Simulation summary

- dissociation of aqueous [Hf(H3SiO4)(OH)3(H2O)2] into H⁺ and [Hf(H3SiO4)(OH)4(H2O)]⁻, ligand, in any protonation state: silicate: PBE0-D3(BJ)/SMD//B3LYP-D4 with no outer waters and a literature proton hydration energy (remark: the same calculation in ωB97M-V/SMD missed its lab check; the method's mean absolute error on like measurements is 4.1 log units) dissociation constant (pKa, 25 °C) 8.8
- the aqueous equilibrium [NbF5(OH)]⁻ ⇌ [NbOF5]²⁻ + H⁺: ωB97M-V/SMD//B3LYP-D4 with no outer waters and a literature proton hydration energy (remark: this method missed its lab check; the method's mean absolute error on like measurements is 4.1 log units) dissociation constant (pKa, 25 °C) 2.6, standard Gibbs free energy of reaction at 25 °C 14.8 kJ mol⁻¹
- dissociation of [CaCl(H2O)6]⁺ into [CaCl(OH)(H2O)5] and H⁺ in aqueous solution: ωB97M-V/SMD//B3LYP-D4 with no outer waters and a literature proton hydration energy (remark: this method missed its lab check; the method's mean absolute error on like measurements is 4.1 log units) dissociation constant (pKa, 25 °C) 14.6, standard Gibbs free energy of reaction at 25 °C 83.1 kJ mol⁻¹
- ionization equilibrium C7H6O3 ⇌ H⁺ + C7H5O3⁻ (aqueous), ligand, in any protonation state: salicylate: ωB97M-V/C-PCM//B3LYP-D4 with no outer waters and a literature proton hydration energy (remark: the same calculation in ωB97M-V/SMD missed its lab check) dissociation constant (pKa, 25 °C) 4.5
- dissociation of aqueous [Ru(C3H4N2)(H2O)5]²⁺ into [Ru(C3H4N2)(OH)(H2O)4]⁺ and H⁺, ligand, in any protonation state: pyrazole: LC-ωPBE-D3(BJ)/SMD//B3LYP-D4 with no outer waters and a literature proton hydration energy (remark: the same calculation in ωB97M-V/SMD missed its lab check; the method's mean absolute error on like measurements is 4.1 log units) dissociation constant (pKa, 25 °C) 11.5
- the aqueous equilibrium [Si(OH)4] ⇌ [SiO(OH)3]⁻ + H⁺: DLPNO-CCSD(T)/CBS//B3LYP-D4 plus ωB97M-V/SMD solvation with no outer waters and a literature proton hydration energy (remark: the same calculation in ωB97M-V/SMD missed its lab check; the method's mean absolute error on like measurements is 4.4 log units) dissociation constant (pKa, 25 °C) 14.3
- aqueous-phase deprotonation step [In(OH)3(H2O)3] → [In(OH)4(H2O)]⁻ + H2O + H⁺: ωB97M-V/SMD//B3LYP-D4 with 12 explicit outer waters (remark: this method missed its lab check; the method's mean absolute error on like measurements is 1.6 log units) dissociation constant (pKa, 25 °C) 11.9, standard Gibbs free energy of reaction at 25 °C 68.0 kJ mol⁻¹
- solution-phase ionization [MoO3(C2H3O2)]⁻ + H2O ⇄ [MoO3(C2H3O2)(OH)]²⁻ + H⁺ (solvent: water), ligand, in any protonation state: acetate: LC-ωPBE-D3(BJ)/SMD//B3LYP-D4 with no outer waters and a literature proton hydration energy (remark: the same calculation in ωB97M-V/SMD missed its lab check; the method's mean absolute error on like measurements is 4.1 log units) dissociation constant (pKa, 25 °C) 12.9